First-principles data

crystal; space group; system; theory; remark; result
tetragonal SnTiSr₂O₆; P4/m; -; PW91; -; hole mass (harmonic mean over directions) 1.112 m_e
rhombohedral Zr₃La₄O₁₂; R3̄; +1% biaxial strain in the (0001) plane; GGA-PBEsol; -; "hole mass (harmonic mean over directions) 1.074 m_e; energy relative to the unstrained cell 2.758 meV/atom; mean in-plane stress, positive in tension 3.407 GPa"
orthorhombic HfGe₂TiO₈; Pmm2; -; optB88-vdW; doubtful; hole mass (harmonic mean over directions) 4.024 m_e
tetragonal Ca₄AsI₅; I4/mmm; -; vdW-DF-C09; -; hole mass (harmonic mean over directions) 0.685 m_e
triclinic SnSiGeO₆; P1; +0.8% biaxial strain in the (010) plane; GGA-PBEsol; doubtful; hole mass (harmonic mean over directions) 4.059 m_e
monoclinic Zn₂CdSTe₂; Cm; -; r²SCAN+rVV10; doubtful; hole mass (harmonic mean over directions) 0.262 m_e
hexagonal Al₂SeS; P6̄m2; -; PBE+D3(BJ); -; "hole mass (harmonic mean over directions) 0.510 m_e; shear modulus (Hill average) 20.15 GPa; Young's modulus (Hill average) 50.45 GPa; elastic constant C11 103.4 GPa; elastic constant C12 28.43 GPa"
MoCrO₆; -; isolated sheet, -0.5% biaxial strain in its plane; GGA-PBEsol; -; "hole mass (harmonic mean over directions) 1.126 m_e; energy relative to the unstrained cell 0.511 meV/atom; mean in-plane stress, positive in tension -0.486 N/m"
trigonal Al₃P₂As; P3m1; +2.25% shear strain between [11-20] and [1-100]; PBE+D3; -; hole mass (harmonic mean over directions) 0.335 m_e
rhombohedral In₈TeSSe₆; R3m; -2% biaxial strain in the (0001) plane; PBEsol+D3(BJ); -; hole mass (harmonic mean over directions) 0.188 m_e
hexagonal Li₈GeO₆; P6₃cm; +4.5% uniaxial strain along [1-100], other dimensions held; DFT-LDA; -; "hole mass (harmonic mean over directions) 2.186 m_e; energy relative to the unstrained cell 8.196 meV/atom; uniaxial stress, positive in tension 6.329 GPa"
cubic WO₃; Pm3̄m; -; r²SCAN; doubtful; hole mass (harmonic mean over directions) 1.650 m_e
BN; Fmm2; -; rev-vdW-DF2; -; hole mass (harmonic mean over directions) 0.924 m_e
macedonite (TiPbO₃); -; +2% biaxial strain in the (110) plane, other dimensions held; GGA-PBE; doubtful: it relaxed to a cell whose proportions differ from the given one's by over 8%; "hole mass (harmonic mean over directions) 0.623 m_e; energy relative to the unstrained cell 5.949 meV/atom; mean in-plane stress, positive in tension 3.170 GPa"
monoclinic AlNa₃P₂; C2/c; -4.5% biaxial strain in the (001) plane; GGA-PBEsol; doubtful: it relaxed to a cell whose proportions differ from the given one's by over 8%; "hole mass (harmonic mean over directions) 1.336 m_e; energy relative to the unstrained cell 17.00 meV/atom; mean in-plane stress, positive in tension -2.581 GPa"
rhombohedral La₂GeI₂; R3̄m; -; rev-vdW-DF2; doubtful; hole mass (harmonic mean over directions) 0.420 m_e
orthorhombic Ti₃SrCa₂O₉; Amm2; -; GGA-PBEsol; -; hole mass (harmonic mean over directions) 1.194 m_e
tetragonal Ti₂PbCaO₆; P4mm; +2.4% uniaxial strain along [110]; GGA-PBEsol; -; "hole mass (harmonic mean over directions) 0.904 m_e; energy relative to the unstrained cell 4.510 meV/atom; uniaxial stress, positive in tension 5.194 GPa"
Si2GeN4; P21/m; +1.2% shear strain between [100] and [010]; GFN1-xTB (tight binding); -; "hole mass (harmonic mean over directions) 2.087 m_e; energy relative to the unstrained cell 0.312 meV/atom; shear stress 0.703 GPa"
tetragonal SnCaO₂; P4mm; -; rVV10; -; hole mass (harmonic mean over directions) 1.206 m_e
monoclinic InScN₂; C2/m; +1% biaxial strain in the (001) plane; GGA-PBEsol; -; "hole mass (harmonic mean over directions) 0.564 m_e; energy relative to the unstrained cell 2.495 meV/atom; mean in-plane stress, positive in tension 3.483 GPa"
tetragonal Ba₃O₂Te; I4/mmm; -; GGA-PBEsol; -; hole mass (harmonic mean over directions) 0.300 m_e
trigonal Ba₃O₂Se; P3̄m1; -; LDA (VWN); -; hole mass (harmonic mean over directions) 0.756 m_e
tetragonal SnZrSr₂O₆; P4/m; +1% biaxial strain in the (110) plane; GGA-PBE; -; hole mass (harmonic mean over directions) 1.189 m_e
monoclinic TiZr₂HfO₈; Pm; +3% biaxial strain in the (001) plane; GGA-PBEsol; -; "hole mass (harmonic mean over directions) 2.507 m_e; energy relative to the unstrained cell 10.48 meV/atom; mean in-plane stress, positive in tension 2.908 GPa"
monoclinic HfSiO₄; P2; -; AM05; -; hole mass (harmonic mean over directions) 2.232 m_e
M'-type TaYO₄; -; -; BLYP; -; hole mass (harmonic mean over directions) 2.101 m_e
MgZn4S5; R3m; +3% biaxial strain in the (0001) plane, other dimensions held; GGA-PBE; -; hole mass (harmonic mean over directions) 0.475 m_e
cubic BaCl2; Fm-3m; +1% uniaxial strain along [001]; GLLB-SC; -; hole mass (harmonic mean over directions) 1.323 m_e
monoclinic AlScIn₂N₄; Cm; -; r²SCAN; -; hole mass (harmonic mean over directions) 1.364 m_e
monoclinic AlGaSc₂O₆; Cm; -; GLLB-SC; doubtful; hole mass (harmonic mean over directions) 2.507 m_e
trigonal SnSi₅C₆; P3m1; +1.2% biaxial strain in the (0001) plane; GFN1-xTB (tight binding); -; "hole mass (harmonic mean over directions) 1.300 m_e; energy relative to the unstrained cell 4.998 meV/atom; mean in-plane stress, positive in tension 5.633 GPa"